First-principles data

transition-state theory on RPBE//r²SCAN+rVV10 run on bare InSb(110) surface, reaction Zn(CH3)2(g) → ZnCH3* + CH3* (dissociative adsorption; ZnCH3 goes to the Sb atom and CH3 to the In atom) at two bonded surface atoms (bare In and bare Sb), in-plane supercell area 1.80 nm² (remark: r2SCAN+rVV10 missed its lab check on barriers; a lower path may exist) finished: log10 of the rate in s⁻¹ per unoccupied site for gas-phase reactant at 1 Torr crossing the barrier at 300 °C = -4.7, log10 of the rate in s⁻¹ per unoccupied site for gas-phase reactant at 1 Torr crossing the barrier at 400 °C = -3.7, log10 of the rate in s⁻¹ per unoccupied site for gas-phase reactant at 1 Torr crossing the barrier at 500 °C = -2.9
r²SCAN run on 4H-silicon carbide (P63mc), As–Cl complex (As(Si)–Cl(C)), 4H polytype, charge +1, Cs symmetry, atom: the defect's Cl, with 3 Si and 1 As as neighbours finished: highest local vibrational mode (LVM) frequency with only this atom allowed to move = 308 cm-1, Einstein wavenumber along the intermediate principal axis (all other atoms fixed) = 296 cm-1, ν̃_E (softest axis, all other atoms fixed) = 252 cm-1
RPBE//rev-vdW-DF2 run on the reaction HCOOH* → HCO* + OH* on Rh(211) precovered with 1.7 acac per nm², 1.78 nm² cell, acac: acetylacetonate finished: barrier height from the adsorbed reactant to the transition state = 0.66 eV, reverse reaction barrier with respect to separately adsorbed products = 1.17 eV
LAK on r²SCAN geometries run on heavily C-doped Si3Ge (P-4m2) with 1.56% substitution on the Ge sublattice (1.9×10²⁰ cm⁻³), ordered alloy supercell, periodic charge-neutral doping, pristine r2SCAN lattice constants, SOC not included (remark: the same calculation in HSE06 missed its lab check) finished: theoretical bandgap shift upon doping, measured between the host-like band edges = 0.003 eV
CCSD(T)//ωB97X-D3(BJ) run on gas-phase dissociation WO2H(OiPr) → W(O)H(OiPr) + O (remark: not checked against measurements; some of this molecule's thresholds have a large triples correction) finished: bond strength (BDE, 0 K) = 7.47 eV
harmonic transition-state theory on rev-vdW-DF2 run on boron-assisted abstraction IrCl3* + B* → IrCl2* + BCl* on Ir(111) precovered with 21.3 B per nm², slab cell with a surface area of 1.03 nm² (remark: this method missed its lab check on clean surfaces' barriers; the surface itself rearranges; it may split as it lands; the saddle has no imaginary mode on a rigid slab; the layer rearranges into a higher form than its reference, and a lower one may exist; the search may have missed a lower arrangement of the layer; the barrier may be too low, as DFT didn't follow the whole path; may be too fast, as any rise to the separated fragments isn't counted) finished: log10 of the forward rate coefficient in s⁻¹ per surface site at 200 °C, for unit coverages of the reactants = 9.3, log10 of the forward rate coefficient in s⁻¹ per surface site at 300 °C, for unit coverages of the reactants = 10.0, log10 of the forward rate coefficient in s⁻¹ per surface site at 400 °C, for unit coverages of the reactants = 10.4
r²SCAN run on In-Ga-Zn oxide (amorphous, 2:3:1 metal atomic ratio), O atom (bonded to 2 In and 1 Ga; 3.84 Å from the defect) at interstitial H (charge -1; as H on metal; nearest metals In at 1.7 Å, In at 3.0 Å, Ga at 3.1 Å, Ga at 3.3 Å and Ga at 3.6 Å) (remark: not checked against measurements; a learned potential made the glass; usually not the lowest form at this charge; without the cell's charged background, about 0.2 eV higher per unit of positive charge; with the core hole its sign may differ) finished: O 1s binding energy shift in the initial-state approximation, relative to the O mean in the pristine film = 0.04 eV, initial-state O 1s core-level binding energy shift relative to the same atom in the defect-free structure = -0.04 eV
HSE06 run on β-silicon nitride, Mg–Si complex (Mg(Si)–Si(N)), charge -2, spin 1/2, on the N site with 3 Si at a mean 1.74 Å, about Cs symmetry, nucleus: Si with 4 N at 1.69 to 1.74 Å, 4.14 Å from the atom with the most spin, mean of 2 alike (remark: the isotropic part lacks core polarization) finished: isotropic hyperfine interaction with the ²⁹Si nucleus = -22.6 MHz, b(²⁹Si) (A∥ = a + 2b) = -1.78 MHz
optB86b-vdW on r²SCAN geometries run on W (tungsten) (Pm-3n), dissolved Ir (remark: the same calculation in r2SCAN missed its lab check on differences between solutes) finished: activation energy for vacancy-mediated diffusion at equilibrium, referenced to the most stable site = 6.62 eV
LAK on r²SCAN geometries run on InGaZnO4 in a low-density amorphous state at 4.75 g/cm³, O atom (bonded to 3 In; 2.54 Å from the defect) at an O vacancy (charge 0; the missing O was bonded to 2 In and 1 Ga; nearest metals Ga at 1.4 Å, In at 2.0 Å, In at 2.0 Å, Ga at 3.1 Å and Zn at 3.1 Å) (remark: such values missed their lab check; a learned potential made the glass) finished: ¹⁷O quadrupole coupling constant (C_Q) = 4.55 MHz
ωB97X-D3(BJ) run on gas-phase transition state of IrCl(CO)2 + N2O -> IrOCl(CO)2 + N2 (O transfer), on the triplet surface finished: breaking nitrogen–oxygen bond distance = 1.59 Å, Mayer bond index of the breaking N···O bond = 0.68, Ir-O distance (forming bond) = 2.15 Å, Ir–O Mayer bond order (forming bond) = 0.56
TASK on r²SCAN+rVV10 geometries run on 2H-MoSe2 (P63/mmc) with a substitutional Cl_Se density of 5.0×10²⁰ cm⁻³ (1.56% of the Se sublattice), bulk layered crystal, periodic neutral dopants, undoped r2SCAN+rVV10 lattice, site symmetry 3m, no SOC (remark: not checked against measurements; another form is close in energy, and other methods may prefer it; its carriers are neither clearly free nor bound) finished: undoped-host energy of the conduction valley 0.25 of the way from K toward H, measured from the CBM = 0.033 eV, energy separation of the K valence valley below the VBM in the pristine host = 0.330 eV, doping-induced change in the K valence valley depth beneath the valence band top = -0.007 eV
r²SCAN+rVV10 run on bare GaAs(110) surface, reaction In(CH3)3(g) → In(CH3)2* + CH3* (dissociative adsorption; In(CH3)2 goes to the As atom and CH3 to the Ga atom) at two bonded surface atoms (bare Ga and bare As), in-plane supercell area 1.35 nm² (remark: this method missed its lab check on barriers; a lower path may exist; no saddle was found; the barrier from the intact adsorbed state is unknown) finished: forward barrier from the beginning of the reaction path = 0.00 eV
r²SCAN-D4/SMD//B3LYP-D4 run on the aqueous oxidation of the Si-Ge bond of SiH3-GeH3 (a cluster model of SiGe) by H2O2 with F⁻, 3 further explicit waters, etchant at 1 mol/L, its parts already together, multistep oxidation (remark: this method missed its lab check; the change with temperature is unreliable; ωB97M-V's barriers for Ge and SiGe are far above those from measured etch rates) finished: per-bond log10 TST rate (rate in s⁻¹) for 1 M preassociated etchant at T = 80 °C = 1.9
DD-PBE0 on HSE06 geometries run on HfSiO4 (I41/amd), N on O's site next to Si on Hf's site, charge -2, spin 1/2, about C1 symmetry, nucleus: Si with 1 N at 1.68 Å and 2 O at 1.77 to 1.79 Å, part of the defect and with the most spin finished: Voronoi atomic spin population ρ = 0.624 electrons
RPBE//rev-vdW-DF2 run on the reaction MoO(acac)* → Mo(acac)* + O* on Mo(321), acac: acetylacetonate finished: barrier height from the adsorbed reactant to the transition state = 0.84 eV